Computed values

Formula & Symmetry & Case & Method & Remark & Formation enthalpy [eV] \\
\hline
InAl$_2$As$_3$ (indium aluminum arsenide) & P3m1, trigonal & neutral As vacancy defect (site 3 of 6), 36-atom cell, chemical potentials of the pure elements & HSE & doubtful: it includes the strain energy of another functional's geometry & 4.7 \\
intermetallic MgLaCu & P$\bar{6}$2m, hexagonal & neutral La vacancy defect, 27-atom cell, chemical potentials of the pure elements & GGA-PBEsol & - & 2.3 \\
ZrPtSe2Te2 & P-3m1 & neutral Pt vacancy, 24-atom cell, from the pure elements & r2SCAN+rVV10 & - & 2.8 \\
intermetallic Co$_5$Pd$_3$ & I4/mmm, tetragonal & neutral Co vacancy defect (next to 8 Co and 4 Pd), 32-atom simulation cell, Pd-rich chemical potentials & r²SCAN & - & 1.4 \\
intermetallic ScNi$_8$Au$_3$ & R3m, rhombohedral & neutral Au vacancy defect (next to 1 Au, 12 Ni and 3 Sc), 36-atom cell, chemical potentials of the pure elements & PET-OMat-S (machine-learned potential) & - & 2.1 \\
intermetallic CaMg$_8$Rh$_4$ & C2/m, monoclinic & neutral Mg vacancy defect (next to 1 Ca, 5 Mg and 4 Rh), 26-atom cell, chemical potentials of the pure elements & HSE & doubtful: it includes the strain energy of another functional's geometry & 0.7 \\
intermetallic Ca$_3$Mg$_3$In$_2$ & P$\bar{6}$2m, hexagonal & neutral In vacancy defect, 24-atom cell, chemical potentials of the pure elements & r2SCAN+rVV10 & doubtful: it includes the strain energy of another functional's geometry & 1.5 \\
ScNi2Ga & Fm-3m & neutral Ni-on-Sc antisite, 32-atom cell, from the pure elements & HSE & doubtful: it includes the strain energy of another functional's geometry & 1.8 \\
Ta$_2$NbV$_3$N$_6$ (tantalum niobium vanadium nitride) & P$\bar{6}$, hexagonal & neutral antisite Nb on the Ta sublattice (site 1 of 2), 36-atom cell, chemical potentials of the pure elements & r2SCAN+SOC & doubtful: it includes the strain energy of another functional's geometry & 0.1 \\
ZrTaC$_2$ (zirconium tantalum carbide) & P3m1, trigonal & neutral C vacancy defect (site 3 of 6), 36-atom cell, chemical potentials of the pure elements & HSE & doubtful: it includes the strain energy of another functional's geometry & 0.5 \\
Al$_6$AsSb$_5$ & Cm, monoclinic & neutral antisite Sb on the Al sublattice (site 3 of 6), 48-atom cell, chemical potentials of the pure elements & r2SCAN+D4 & - & 2.1 \\
intermetallic TiWCo$_3$Al$_3$ & P$\bar{4}$m2, tetragonal & neutral antisite W on the Co sublattice (next to 4 Al, 4 Co and 4 W), 32-atom cell, chemical potentials of the pure elements & r2SCAN+rVV10 & doubtful: it includes the strain energy of another functional's geometry & 0.3 \\
Pt4Pd3Al & I4/mmm & neutral Al-on-Pd antisite (next to 4 Pd and 8 Pt), 32-atom cell, from the pure elements & HSE & doubtful: it includes the strain energy of another functional's geometry & -2.9 \\
Sr2CaIn2As4 & P-1 & neutral Ca vacancy, 36-atom cell, from the pure elements & GGA-PBEsol & doubtful: the cell's symmetry or starting geometry may have kept it from a lower structure & 2.9 \\
Cd$_4$HgZn$_3$Se$_8$ (cadmium mercury zinc selenide) & Cm, monoclinic & neutral Se vacancy defect (site 5 of 8), 32-atom cell, chemical potentials of the pure elements & r²SCAN & - & 3.3 \\
Hf$_2$NiSi$_2$ (hafnium nickel silicide) & P4/mbm, tetragonal & neutral antisite Ni on the Si sublattice, 30-atom cell, chemical potentials of the pure elements & HSE & doubtful: it includes the strain energy of another functional's geometry & 0.9 \\